r2SCAN predicts that SiGe (#51) (biaxial ε∥ = -1%, (001) plane) has a d_max from Si to its first coordination shell of 2.391 angstrom and an out-of-plane strain normal to (001) of 0.715 %.
PBEsol gives sinoite (disilicon dinitride oxide) (+2% axial strain in the [010] direction) a d_max from Si to its first coordination shell of 1.742 angstrom and a mean transverse strain ε_trans of -0.346 %.